Calculated properties

Task: estimate the B2GP-PLYP-D3(BJ)//ωB97X-D3(BJ) result for the gas-phase dissociation AsCl2(NHMe) → AsCl(NHMe) + Cl (remark: not checked against measurements).
Answer: bond strength (BDE, 0 K) 3.29 eV

Q: What does r²SCAN on HSE06 geometries give for Ru at the In position in bixbyite In2O3 (Ia-3) (charge +2, spin 3/2, on the In site with 6 O at a mean 2.18 Å, about S6 symmetry, nucleus: In with 6 O at 2.11 to 2.24 Å, 3.85 Å from the atom with the most spin, mean of 6 alike) (remark: the isotropic part lacks core polarization)?
A: The ¹¹⁵In isotropic hyperfine constant is 4.03 MHz and the axial hyperfine parameter b for indium-115 (with A∥ = a + 2b) is 0.72 MHz.